Relaxed structures from a DFT study of interstitial Be at the As core of the 90° Shockley partial in GaAs (F-43m)

They can include metastable forms and reference structures, such as a clean host or a free molecule. Learned potentials proposed many of the starting structures, and made any amorphous part.

The defect in the dipole's cell (As288BeGa288), relaxed in r2SCAN:
577
Lattice="19.6274 -19.6999 0.0151 21.968 19.6999 -0.0305 0 0 16.0337" pbc="T T T"
As 20.439 -16.827 0.018
Ga 22.725 -15.993 0.018
As 15.683 -13.537 0.02
As 22.622 -13.541 0.013
Ga 17.999 -12.713 0.02
Ga 24.901 -12.681 0.006
As 10.977 -10.278 0.023
As 17.964 -10.253 0.014
As 24.867 -10.245 0.004
Ga 20.281 -9.438 0.012
As 20.305 -6.981 0.012
As 27.168 -7.015 -0.002
Ga 22.619 -6.159 0.01
Ga 29.469 -6.239 0.012
Ga 8.599 -6.134 0.019
Ga 15.692 -6.149 0.007
As 29.504 -3.817 -0.001
As 8.51 -3.67 0.023
As 15.813 -3.69 0.004
As 22.717 -3.703 0.013
As 36.229 -3.747 0.038
Ga 3.824 -2.876 0.017
Ga 18.171 -2.875 0.008
Ga 25.029 -2.872 0.009
As 31.7 -0.615 0.005
As 18.497 -0.428 0.007
As 25.257 -0.417 0.021
As 38.252 -0.431 0.018
Ga 1.14 0.42 0.021
Ga 20.82 0.425 -0.006
Ga 27.578 0.394 -0.002
As 28.135 2.812 -0.011
As 35.459 2.817 0.013
As 21.132 2.87 0.001
As 14.354 3.005 -0.002
Ga 30.582 3.543 0.039
Ga 23.47 3.7 0.002
Ga 37.759 3.702 0.003
Ga 16.642 3.759 0
As 30.598 6.051 0.005
As 16.711 6.192 0.005
As 23.583 6.157 0
Ga 32.935 6.924 0.003
Ga 19.007 6.999 -0.002
Ga 25.916 6.965 0.002
As 19.026 9.445 -0.001
As 25.95 9.429 -0.002
Ga 14.433 10.229 0.02
Ga 28.279 10.241 0.006
Ga 21.325 10.266 -0.007
As 21.288 12.72 -0.01
As 28.253 12.711 -0.006
Ga 16.684 13.511 0.007
Ga 23.591 13.537 -0.012
As 23.489 15.994 -0.018
Ga 18.862 16.81 -0.001
Ga 31.798 -3.027 0.063
As 3.486 -0.419 0.073
Ga 7.905 0.419 0.071
Ga 35.915 0.361 0.147
As 14.406 12.665 0.051
Ga 13.887 0.624 0.257
Ga 11.626 0.623 1.328
As 12.23 -3.579 1.866
As 10.967 2.941 1.906
As 16.998 -16.822 2.027
Ga 19.292 -15.985 2.025
As 19.175 -13.533 2.02
As 26.049 -13.498 1.995
Ga 14.468 -12.757 2.024
Ga 21.476 -12.712 2.016
As 14.462 -10.272 2.015
As 21.436 -10.259 2.013
As 28.313 -10.246 1.992
Ga 30.625 -9.485 2.001
Ga 9.816 -9.412 2.029
Ga 16.794 -9.441 2.021
Ga 23.736 -9.432 2.012
As 30.612 -7.063 1.999
As 16.828 -6.972 2.026
As 23.755 -6.983 2.011
As 9.827 -6.915 2.018
Ga 19.162 -6.159 2.02
Ga 26.06 -6.176 2.002
Ga 12.171 -6.068 1.952
As 5.035 -3.68 2.029
As 19.276 -3.699 2.029
As 26.138 -3.725 2
Ga 21.609 -2.866 2.02
Ga 28.446 -2.94 1.996
Ga 14.665 -2.822 1.989
Ga 35.119 -2.816 2.027
As 28.664 -0.482 1.972
As 21.863 -0.412 2.031
As 34.587 -0.448 2.001
Ga 17.471 0.425 2.032
Ga 24.187 0.435 2.019
Ga 39.348 0.427 2.005
As 4.244 2.875 2.007
As 17.71 2.876 2.006
As 24.611 2.87 2.008
Ga 34.195 3.542 2.019
Ga 20.018 3.704 2.008
Ga 27 3.666 2.007
Ga 6.494 3.765 1.967
Ga 13.212 3.832 1.977
As 27.081 6.134 2.006
As 34.104 6.051 2.002
As 13.27 6.249 2.003
As 20.128 6.159 2.003
Ga 29.442 6.907 2.021
Ga 8.707 7.025 1.953
Ga 15.577 6.997 2.008
Ga 22.439 6.986 2.003
As 15.584 9.431 2.015
As 22.476 9.444 2
As 29.466 9.404 2.006
Ga 17.876 10.253 2.004
Ga 24.791 10.264 2
As 17.84 12.698 2.003
As 24.767 12.726 1.996
Ga 20.128 13.527 1.997
Ga 27.085 13.555 2
As 20.029 15.976 1.993
Ga 22.308 16.809 1.988
As 22.033 19.269 1.995
Ga 32.882 -6.201 2.065
As 32.867 -3.759 2.118
Ga 7.35 -2.809 2.066
As 15.172 -0.404 2.069
Ga 4.656 0.431 2.068
As 31.733 2.723 2.074
As 7.042 -0.35 2.207
Ga 30.993 0.352 2.16
As 11.748 -0.366 3.664
Ga 35.892 0.366 3.848
Ga 11.169 -2.766 3.922
Ga 9.86 3.818 3.938
As 20.45 -16.823 4.03
Ga 22.735 -15.986 4.027
As 15.689 -13.54 4.022
As 22.623 -13.538 4.021
Ga 18.004 -12.714 4.022
Ga 24.911 -12.712 4.013
As 10.979 -10.279 4.027
As 17.972 -10.256 4.02
As 24.868 -10.269 4.013
Ga 27.163 -9.466 4
Ga 13.299 -9.403 4.011
Ga 20.288 -9.438 4.018
As 20.32 -6.982 4.018
As 27.158 -7.037 4.005
As 13.316 -6.91 3.99
Ga 29.469 -6.319 4.001
Ga 22.633 -6.152 4.015
Ga 15.669 -6.119 4.028
Ga 8.672 -6.026 4.028
As 29.463 -3.911 3.983
As 22.743 -3.699 4.015
As 36.247 -3.742 4.001
As 15.758 -3.65 4.04
As 8.696 -3.513 4.034
Ga 3.804 -2.888 4.025
Ga 18.136 -2.856 4.03
Ga 25.06 -2.876 4.006
As 3.482 -0.428 4.03
As 25.3 -0.424 4.007
As 38.243 -0.425 3.989
Ga 1.161 0.427 4.018
Ga 27.617 0.375 3.957
As 28.141 2.805 4.024
As 35.463 2.821 4.011
As 14.285 2.885 3.966
As 21.137 2.876 4.015
As 7.578 2.998 3.995
Ga 16.584 3.696 4.005
Ga 23.475 3.711 4.009
Ga 37.764 3.701 3.992
As 16.684 6.147 4.008
As 30.602 6.055 4.047
As 9.85 6.245 3.951
As 23.591 6.17 4.007
Ga 32.941 6.922 4.006
Ga 12.142 7.034 4.006
Ga 18.985 6.971 4.006
Ga 25.926 6.985 4.004
As 19.016 9.421 4.003
As 12.134 9.458 4.007
As 25.97 9.454 4.002
Ga 14.439 10.235 4.014
Ga 21.316 10.252 4.004
Ga 28.305 10.28 4.001
As 14.418 12.667 4.024
As 21.283 12.705 4.001
As 28.31 12.769 3.997
Ga 16.694 13.516 4.004
Ga 23.584 13.527 4
As 23.477 15.982 3.995
Ga 18.878 16.818 3.993
Ga 31.681 -3.018 4.142
As 18.459 -0.407 4.089
Ga 14.047 0.419 4.06
Ga 20.8 0.43 4.056
Ga 30.584 3.551 4.08
Ga 8.065 0.614 4.272
As 31.19 -0.617 4.595
Ga 10.323 0.614 5.358
As 28.917 -0.61 5.769
As 34.894 -0.457 5.897
As 10.945 2.935 5.919
As 16.983 -16.823 6.033
Ga 19.284 -15.989 6.034
As 19.17 -13.534 6.03
As 26.05 -13.495 6.031
Ga 14.51 -12.71 6.022
Ga 21.474 -12.714 6.027
As 21.436 -10.259 6.024
As 14.484 -10.239 6.012
As 28.314 -10.246 6.005
Ga 30.617 -9.463 6.028
Ga 9.817 -9.412 6.029
Ga 16.813 -9.427 6.022
Ga 23.737 -9.432 6.015
As 16.847 -6.966 6.017
As 23.76 -6.984 6.018
As 30.612 -7.037 6.028
As 9.825 -6.917 6.031
Ga 19.18 -6.152 6.021
Ga 26.068 -6.186 6.013
Ga 12.167 -6.068 6.013
As 5.014 -3.708 6.021
As 19.3 -3.696 6.019
As 26.141 -3.74 6.012
As 12.217 -3.575 6.01
Ga 28.451 -3.006 5.973
Ga 21.638 -2.863 6.021
Ga 35.108 -2.92 5.992
Ga 7.321 -2.832 6.021
As 21.943 -0.414 6.033
Ga 24.272 0.434 6.023
Ga 39.337 0.427 5.986
As 4.242 2.887 6.019
As 17.686 2.87 6.017
As 24.611 2.879 6.014
Ga 13.234 3.736 5.977
Ga 20.007 3.699 6.014
Ga 26.979 3.688 5.997
Ga 34.262 3.671 6.017
Ga 6.505 3.768 6.027
As 34.161 6.139 6.009
As 13.258 6.18 5.996
As 20.121 6.156 6.012
As 27.077 6.151 6.01
Ga 29.427 6.949 6.02
Ga 8.712 7.02 5.971
Ga 15.558 6.977 6.007
Ga 22.435 6.981 6.009
As 15.578 9.415 6.011
As 22.472 9.438 6.009
As 29.459 9.431 6.011
Ga 17.873 10.236 6.005
Ga 24.79 10.253 6.006
As 17.845 12.679 5.995
As 24.761 12.713 6.003
Ga 20.129 13.527 6.004
Ga 27.077 13.532 5.997
As 20.034 15.98 5.996
Ga 22.313 16.82 6.002
As 22.049 19.283 6.003
Ga 32.91 -6.263 6.051
As 32.883 -3.834 6.084
Ga 14.623 -2.793 6.065
As 6.792 -0.411 6.105
Ga 4.503 0.434 6.054
Ga 17.293 0.43 6.084
As 31.93 2.797 6.094
As 14.902 -0.338 6.206
Ga 32.625 0.405 6.299
As 10.194 -0.396 7.676
Ga 10.823 -2.794 7.926
Ga 27.898 0.409 7.918
Ga 35.947 0.37 7.907
Ga 9.873 3.786 7.937
As 20.45 -16.822 8.039
Ga 22.734 -15.985 8.039
As 15.685 -13.535 8.033
As 22.631 -13.53 8.031
Ga 18.003 -12.71 8.035
Ga 24.911 -12.667 8.023
As 10.981 -10.263 8.037
As 17.971 -10.248 8.031
As 24.883 -10.226 8.021
Ga 13.311 -9.425 8.019
Ga 20.289 -9.43 8.028
Ga 27.187 -9.421 8.009
As 20.323 -6.971 8.028
As 27.207 -6.977 8.019
As 13.348 -6.949 7.997
Ga 29.516 -6.187 8.031
Ga 8.599 -6.132 8.036
Ga 15.694 -6.146 8.023
Ga 22.642 -6.146 8.024
As 36.249 -3.788 7.985
As 8.51 -3.668 8.042
As 15.814 -3.687 8.021
As 22.764 -3.687 8.024
As 29.571 -3.734 8.022
Ga 3.83 -2.877 8.039
Ga 18.172 -2.87 8.025
Ga 25.092 -2.858 8.017
As 18.497 -0.423 8.026
As 25.487 -0.416 7.954
As 38.262 -0.437 7.992
Ga 20.821 0.429 8.013
As 35.46 2.815 8.017
As 7.63 2.89 8.01
As 21.133 2.876 8.019
As 28.188 2.852 7.975
As 14.349 3.006 8.015
Ga 30.602 3.612 8.038
Ga 23.472 3.709 8.015
Ga 37.766 3.705 8.012
Ga 16.637 3.764 8.017
As 30.606 6.098 8.018
As 9.842 6.216 7.97
As 16.707 6.197 8.016
As 23.582 6.164 8.017
Ga 32.945 6.944 8.009
Ga 12.139 7 7.998
Ga 19.004 7.002 8.016
Ga 25.917 6.968 8.017
As 12.133 9.428 8.007
As 19.025 9.446 8.015
As 25.95 9.431 8.015
Ga 14.439 10.205 8.018
Ga 28.278 10.244 8.019
Ga 21.325 10.265 8.013
As 14.419 12.633 8.034
As 21.291 12.718 8.01
As 28.252 12.713 8.011
Ga 16.7 13.473 7.997
Ga 23.594 13.537 8.009
As 23.494 15.993 8.006
Ga 18.871 16.799 7.996
Ga 31.893 -3.017 8.149
As 3.505 -0.419 8.1
Ga 1.165 0.425 8.056
Ga 7.904 0.421 8.096
Ga 13.879 0.627 8.274
As 32.46 -0.625 8.579
Ga 11.619 0.622 9.356
As 34.715 -0.619 9.766
As 12.231 -3.578 9.883
As 10.965 2.941 9.925
As 16.998 -16.82 10.036
Ga 19.296 -15.982 10.042
As 19.176 -13.53 10.036
As 26.048 -13.497 10.013
Ga 14.473 -12.751 10.036
Ga 21.478 -12.707 10.033
As 14.466 -10.266 10.03
As 21.443 -10.253 10.03
As 28.307 -10.246 10.011
Ga 30.612 -9.483 10.023
Ga 9.818 -9.406 10.045
Ga 16.798 -9.437 10.036
Ga 23.745 -9.421 10.029
As 30.6 -7.058 10.033
As 16.834 -6.967 10.04
As 23.773 -6.971 10.027
As 9.828 -6.911 10.036
Ga 19.17 -6.154 10.032
Ga 26.081 -6.156 10.023
Ga 12.173 -6.066 9.968
As 19.291 -3.693 10.037
As 26.181 -3.702 10.023
Ga 35.124 -3.034 10.001
Ga 21.629 -2.859 10.021
Ga 28.499 -2.915 10.038
Ga 14.664 -2.821 10.004
As 28.798 -0.459 9.992
As 21.935 -0.409 10.005
Ga 17.466 0.431 10.045
Ga 24.294 0.426 9.957
Ga 39.319 0.429 9.998
As 4.246 2.875 10.028
As 17.707 2.882 10.022
As 24.632 2.871 10.006
Ga 34.166 3.562 10.009
Ga 20.017 3.71 10.024
Ga 27.018 3.658 10.015
Ga 6.494 3.767 9.988
Ga 13.211 3.831 9.995
As 27.09 6.13 10.013
As 34.108 6.066 10.009
As 13.27 6.246 10.021
As 20.125 6.164 10.022
Ga 29.442 6.927 10.037
Ga 8.705 7.025 9.97
Ga 15.578 6.993 10.023
Ga 22.438 6.988 10.022
As 15.585 9.424 10.027
As 22.474 9.445 10.02
As 29.465 9.418 10.023
Ga 17.875 10.249 10.021
Ga 24.791 10.263 10.02
As 17.838 12.694 10.017
As 24.767 12.725 10.018
Ga 20.126 13.524 10.013
Ga 27.085 13.553 10.02
As 20.022 15.976 10.004
Ga 22.302 16.812 10.005
As 22.009 19.272 10.009
Ga 32.908 -6.338 10.076
As 32.896 -3.932 10.138
As 5.035 -3.682 10.052
Ga 7.35 -2.809 10.087
As 15.169 -0.401 10.084
Ga 4.66 0.43 10.097
As 31.715 2.787 10.08
As 7.044 -0.351 10.232
Ga 31.083 0.405 10.287
As 11.752 -0.369 11.684
Ga 11.172 -2.767 11.941
As 38.142 -0.432 11.942
Ga 35.758 0.399 11.911
As 20.447 -16.823 12.047
Ga 22.733 -15.985 12.045
As 15.679 -13.549 12.036
As 22.623 -13.536 12.038
Ga 17.998 -12.721 12.037
Ga 24.912 -12.706 12.031
As 10.982 -10.273 12.043
As 17.969 -10.261 12.035
As 24.873 -10.26 12.03
Ga 13.302 -9.399 12.026
Ga 20.286 -9.44 12.032
Ga 27.17 -9.448 12.019
As 20.318 -6.983 12.03
As 27.173 -7.012 12.029
As 13.319 -6.907 12.006
Ga 22.631 -6.151 12.026
Ga 29.477 -6.242 12.035
Ga 15.673 -6.117 12.041
Ga 8.673 -6.027 12.048
As 36.242 -3.759 12.042
As 22.744 -3.697 12.021
Ga 3.795 -2.887 12.044
Ga 18.143 -2.853 12.036
Ga 25.061 -2.868 12.017
As 3.462 -0.429 12.048
As 25.311 -0.414 11.987
Ga 1.136 0.423 12.035
Ga 20.831 0.426 12.034
Ga 27.636 0.4 11.963
As 28.151 2.824 12.044
As 35.426 2.843 12.004
As 14.285 2.884 11.983
As 21.144 2.874 12.021
As 7.578 2.997 12.013
Ga 16.583 3.699 12.024
Ga 23.485 3.7 12.015
Ga 37.758 3.689 12
Ga 9.858 3.817 11.956
As 9.848 6.243 11.966
As 16.682 6.151 12.029
As 23.595 6.161 12.018
Ga 32.944 6.93 12.02
Ga 12.14 7.03 12.022
Ga 18.983 6.975 12.026
Ga 25.931 6.974 12.018
As 19.01 9.427 12.027
As 25.972 9.446 12.018
As 12.132 9.452 12.022
Ga 14.447 10.198 12.042
Ga 21.312 10.253 12.024
Ga 28.305 10.28 12.023
As 21.275 12.708 12.022
As 28.31 12.768 12.017
Ga 16.693 13.494 12.027
Ga 23.578 13.527 12.018
As 23.467 15.983 12.014
Ga 18.864 16.811 12.001
As 29.509 -3.816 12.052
As 15.764 -3.647 12.052
As 8.698 -3.514 12.053
Ga 31.803 -3.044 12.129
As 18.479 -0.406 12.085
Ga 14.049 0.418 12.078
Ga 30.586 3.595 12.094
As 30.599 6.086 12.066
As 14.43 12.618 12.062
As 31.761 -0.635 12.338
Ga 8.068 0.613 12.296
Ga 10.322 0.614 13.373
As 10.946 2.935 13.936
As 16.962 -16.828 14.046
Ga 19.27 -16 14.047
As 19.159 -13.545 14.046
As 26.047 -13.497 14.047
Ga 14.516 -12.707 14.043
Ga 21.463 -12.725 14.043
As 21.423 -10.272 14.04
As 14.484 -10.238 14.028
As 28.311 -10.249 14.021
Ga 30.613 -9.464 14.038
Ga 9.818 -9.416 14.049
Ga 16.812 -9.427 14.038
Ga 23.722 -9.447 14.031
As 16.845 -6.967 14.032
As 23.73 -7.004 14.035
As 30.604 -7.04 14.044
As 9.827 -6.92 14.049
Ga 19.176 -6.155 14.033
Ga 26.031 -6.21 14.031
Ga 12.169 -6.069 14.03
As 26.074 -3.776 14.036
As 5.011 -3.709 14.036
As 19.294 -3.699 14.029
As 12.222 -3.575 14.027
Ga 28.358 -3.003 14.04
Ga 21.629 -2.869 14.028
Ga 7.317 -2.831 14.037
As 28.436 -0.576 14.014
As 21.926 -0.419 14.03
Ga 24.246 0.434 14.014
Ga 39.243 0.416 13.994
As 4.24 2.884 14.035
As 17.691 2.869 14.031
As 24.608 2.875 14.028
Ga 13.235 3.734 13.994
Ga 20.012 3.692 14.025
Ga 26.978 3.68 14.032
Ga 6.502 3.767 14.042
As 27.076 6.145 14.03
As 13.26 6.178 14.012
As 20.123 6.151 14.027
As 34.165 6.153 14.027
Ga 8.71 7.017 13.985
Ga 15.559 6.975 14.035
Ga 22.439 6.974 14.023
As 22.472 9.432 14.024
As 29.459 9.428 14.034
Ga 17.868 10.246 14.031
Ga 24.789 10.248 14.021
As 17.832 12.693 14.036
As 24.759 12.709 14.017
Ga 20.117 13.535 14.023
Ga 27.074 13.531 14.015
As 20.013 15.991 14.018
Ga 22.295 16.823 14.016
As 21.986 19.283 14.005
Ga 32.913 -6.291 14.077
As 32.898 -3.874 14.11
Ga 35.113 -2.939 14.057
Ga 14.629 -2.792 14.079
As 35.054 -0.471 14.052
As 6.783 -0.412 14.12
Ga 4.495 0.429 14.067
Ga 17.31 0.427 14.09
As 31.937 2.814 14.085
Ga 34.26 3.693 14.051
Ga 29.424 6.946 14.052
As 15.577 9.414 14.051
Be 30.522 -0.534 14.164
As 14.915 -0.339 14.218
Ga 32.853 0.492 14.203
As 10.195 -0.395 15.687
Ga 10.823 -2.793 15.94
Ga 13.307 -9.433 16.037
Ga 27.169 -9.449 16.026
As 13.346 -6.954 16.014
As 7.63 2.89 16.023
Ga 9.873 3.787 15.953
As 9.843 6.218 15.985
Ga 12.141 7 16.012
As 12.135 9.428 16.016
